Computed values

compound & system & method & ground-state partial charge on Ru from Bader analysis [e] & Bader charge on core-ionised Ru, counting the hole's positive charge [e] \\
\hline
bare Ru(0001) surface & surface Ru atom (bonded to 9 Ru, and to N of the adsorbate; level with the adsorbate-free surface's top heavy atom; one of 3 alike) beside intact adsorbed benzotriazole, surface concentration Γ = 0.99 nm⁻² & r2SCAN on r2SCAN+rVV10 geometries & 0.08 & -0.20 \\